{"compound": "(112̄0)-oriented ordered Mg₀.₅Zn₀.₅Te surface", "space_group": "P3m1", "system": "6.6 Å slab", "method": "DFT (PBEsol)", "electron affinity [eV]": 3.41}
{"compound": "Janus SnSSe", "space_group": "P3m1", "system": "sheet, 3 layers", "method": "PBEsol+D3(BJ)+SOC", "remark": "doubtful", "electron affinity [eV]": 5.75}
{"compound": "Mg2PCl", "space_group": "P-6m2", "system": "(11-20) surface, 4.5 Å film", "method": "DFT-LDA", "electron affinity [eV]": 3.81}
{"compound": "magnesium cadmium zinc telluride MgCdZnTe₃", "space_group": "P3m1", "system": "(112̄0) slab, 9.1 Å slab", "method": "PBE0@PBE", "electron affinity [eV]": 3.14}
{"compound": "gallium aluminum sulfide GaAlS₃", "space_group": "Cm", "system": "(010) slab, 3.6 Å slab", "method": "DFT (PBEsol)", "electron affinity [eV]": 4.20}
{"compound": "GaAlN2", "space_group": "P3m1", "system": "(11-20) surface, 7.9 Å film", "method": "DFT (PBEsol)", "electron affinity [eV]": 3.61}
{"compound": "rutile SnO2", "space_group": "P42/mnm", "system": "(100) surface, 11.9 Å film", "measured": "SnO2 (P42/mnm): electron affinity 4.3 eV", "method": "HSE06@PBE", "electron affinity [eV]": 6.40}
{"compound": "arsenopyrite (FeAsS)", "system": "(100) slab, 15.6 Å slab", "method": "DFT (PBE)", "remark": "doubtful", "electron affinity [eV]": 4.72}
{"compound": "(112̄0)-oriented rhombohedral LaAlO₃ surface", "system": "5.4 Å slab", "method": "DFT (PBEsol)", "electron affinity [eV]": 2.20}
{"compound": "zirconium selenide ZrSe₂", "system": "ultrathin sheet", "method": "r2SCAN+rVV10", "electron affinity [eV]": 5.18}
{"compound": "(100)-oriented B1 O4 Sb1 surface", "space_group": "I4̄", "system": "7.2 Å slab", "method": "rSCAN", "electron affinity [eV]": 3.61}
{"compound": "(001)-oriented orthorhombic perovskite NaZnF₃ surface", "system": "10.8 Å slab", "method": "DFT (PBE)", "electron affinity [eV]": 3.40}
{"compound": "(010)-oriented monoclinic HfO₂ surface", "space_group": "P2₁/c", "system": "7.8 Å slab", "measured": "HfO2 (phase not stated): electron affinity 2.7 eV", "method": "DFT (PBEsol)", "electron affinity [eV]": 1.81}
{"compound": "Mo3 S2 Se1 Te3", "system": "ultrathin sheet", "method": "DFT-LDA", "remark": "doubtful", "electron affinity [eV]": 3.55}
{"compound": "S1 Se1 Zr1", "space_group": "P3m1", "system": "ultrathin sheet, layer count 5", "method": "PBE+D3(BJ)", "remark": "doubtful", "electron affinity [eV]": 5.34}
{"compound": "(010)-oriented γ-Y₂Si₂O₇ surface", "system": "16.2 Å slab", "method": "HSE06@PBE", "electron affinity [eV]": 1.91}
{"compound": "(100)-oriented Cu1 In2 P1 S2 surface", "space_group": "I4̄m2", "system": "8.0 Å slab", "method": "HSE06 hybrid DFT", "electron affinity [eV]": 4.34}
{"compound": "CdI2-type MgI2", "space_group": "P-3m1", "system": "sheet, 3 layers", "method": "DFT-LDA", "electron affinity [eV]": 2.79}
{"compound": "Al2PAs", "space_group": "R3m", "system": "(11-20) surface, 17.8 Å film", "method": "PW91", "electron affinity [eV]": 4.36}
{"compound": "ordered In₀.₅Ga₀.₅S₀.₅Se₀.₅", "space_group": "P6₃mc", "system": "ultrathin sheet, layer count 2", "method": "RPBE+D3", "remark": "doubtful", "electron affinity [eV]": 4.39}
{"compound": "Sb2 Se2 Te1", "system": "neutral vacancy on the selenium sublattice (V_Se) in a sheet, simulation box of 35 atoms", "method": "DFT (PBEsol)", "electron affinity [eV]": 4.57}
{"compound": "I2 Li4 O1", "space_group": "I4/mmm", "system": "ultrathin sheet, layer count 2", "method": "PBEsol+D3(BJ)", "electron affinity [eV]": 1.54}
{"compound": "(112̄0)-oriented Al1 Ga2 P2 Sb1 surface", "space_group": "P3m1", "system": "8.0 Å slab", "method": "DFT (PBE)", "electron affinity [eV]": 4.12}
{"compound": "(100)-oriented Ba1 O4 Se1 surface", "space_group": "Pnma", "system": "9.2 Å slab", "method": "DFT (PBE)", "electron affinity [eV]": 2.18}
{"compound": "(010)-oriented Ge1 N4 Si2 surface", "space_group": "P2₁/m", "system": "5.9 Å slab", "method": "HSE06 hybrid DFT", "electron affinity [eV]": 4.07}
{"compound": "zinc-blende SiGe", "space_group": "F-43m", "system": "(110) surface, 17.6 Å film, hydrogen-capped", "method": "HSE06@PBE", "electron affinity [eV]": 3.33}
{"compound": "wurtzite AlP", "space_group": "P63mc", "system": "(10-10) surface, 6.7 Å film", "method": "LAK", "electron affinity [eV]": 3.69}
{"compound": "(001)-oriented scheelite-type NaO₄I surface", "space_group": "I4₁/a", "system": "11.7 Å slab", "method": "r2SCAN meta-GGA", "electron affinity [eV]": 5.87}
{"compound": "Cu2 S2 Se2 W1", "space_group": "P2", "system": "ultrathin sheet, 1L", "method": "PBE+D3(BJ)", "electron affinity [eV]": 3.95}
{"compound": "tungsten molybdenum sulfide W₂MoS₆", "system": "neutral vacancy on the sulfur sublattice (V_S) (next to 3 W) in a sheet, simulation box of 27 atoms", "method": "r2SCAN meta-GGA", "electron affinity [eV]": 4.55}
{"compound": "NaAgO", "space_group": "F-43m", "system": "(110) surface, 8.1 Å film", "method": "RPBE", "electron affinity [eV]": 3.15}
{"compound": "Ge1 Pt1 S2 Se2", "space_group": "P2/m", "system": "ultrathin sheet, 1L", "method": "r2SCAN+rVV10", "electron affinity [eV]": 4.94}